Yb(HF)(BF4)2F in P21/m was studied in r²SCAN, where its width of the fully spin-polarized energy window below the VBM equals 0.73 eV and its fully spin-polarised energy range at the bottom of the conduction band equals 7.30 eV.
In2CrF8 in C2/m was studied in r2SCAN+U, where its width of the fully spin-polarized energy window below the VBM equals 4.89 eV and its fully spin-polarised energy range at the bottom of the conduction band equals 0.17 eV.
Within r2SCAN+U, Mn(PO4)F in P-1 is found to have a width of the fully spin-polarized energy window below the VBM of 0.07 eV and a fully spin-polarised energy range at the bottom of the conduction band of 1.65 eV.
Within r2SCAN+rVV10, C6H20CuN4O6 in P-1 is found to have a width of the fully spin-polarized energy window below the VBM of 0.47 eV and a fully spin-polarised energy range at the bottom of the conduction band of 1.04 eV.
Within r2SCAN+U, Rb3PuO4(OH)2·H2O in P21/c is found to have a width of the fully spin-polarized energy window below the VBM of 0.25 eV and a fully spin-polarised energy range at the bottom of the conduction band of 0.09 eV.
Within r2SCAN+rVV10, Pa3TeI7 in P3m1 is found to have a width of the fully spin-polarized energy window below the VBM of 1.75 eV and a fully spin-polarised energy range at the bottom of the conduction band of 0.20 eV.
Within r2SCAN+rVV10, C2H8Cl3CuN in P-1 is found to have a width of the fully spin-polarized energy window below the VBM of 0.16 eV and a fully spin-polarised energy range at the bottom of the conduction band of 0.00 eV.
Within r2SCAN+U, K2NpPuBr8 in P-1 is found to have a width of the fully spin-polarized energy window below the VBM of 1.26 eV and a fully spin-polarised energy range at the bottom of the conduction band of 1.67 eV.